{"compound": "Li2NaKSe2", "space_group": "P4mm, #99", "method": "HSE06", "a [Å]": 4.349, "lattice parameter c [Å]": 7.142, "ρ_calc [g/cm³]": 2.876, "⟨d_NN⟩ [Å]": 2.790}
{"compound": "RhIr2V", "space_group": "P4/mmm, #123", "method": "BEEF-vdW", "lowest zone-center optical phonon frequency (negative if imaginary) [1/cm]": 117.8}
{"compound": "TaP2", "space_group": "Immm, #71", "method": "vdW-DF", "cell volume per atom [A^3/atom]": 17}
{"compound": "Hf3MgC", "space_group": "Pm-3m, #221", "method": "PBEsol", "Drude plasma energy ħω_p averaged over directions [eV]": 3.884, "product of resistivity and electron mean free path, averaged over directions [10⁻¹⁶ Ω m²]": 16.18, "Poisson's ratio (Voigt–Reuss–Hill average)": 0.215, "polycrystalline longitudinal elastic wave velocity v_l [km s⁻¹]": 5.073, "shear sound speed (polycrystalline) [km s⁻¹]": 3.055, "θ_D from elastic constants [K]": 382.8}